Q: What does r²SCAN give for Cs16SeF15(311) surface (Fm-3m, no. 225) (remark: perhaps lowered by a distortion)?
A: The γ_surf is 0.1 J/m^2.

Task: estimate the r²SCAN result for Ti3InO(001) surface (Cmcm, no. 63).
Answer: γ_surf 1.7 J/m^2